First-principles data

a free-standing (100) film of 5 cation layers cut from polar orthorhombic (Pmn21) HfO2, indexed on a 3.4 × 5.1 × 3.8 Å cell, bare | r2SCAN+rVV10 (remark: not checked against measurements) | E_surf (mean of both faces): 2.27 J/m^2 | E_rel (reference: bulk monoclinic P21/c): 1209.9 meV per cation | E(parent bulk) − E(monoclinic P21/c bulk): 109.9 meV per cation | size of the vacuum-level shift from one face to the other: 0.00 eV
a free-standing (011) film of 7 cation layers cut from monoclinic (P21/c) ZrO2, bare | PBEsol on r2SCAN+rVV10 geometries (remark: not checked against measurements) | E_surf (mean of both faces): 1.64 J/m^2 | E_rel (reference: bulk monoclinic P21/c): 553.2 meV per cation | size of the vacuum-level shift from one face to the other: 0.37 eV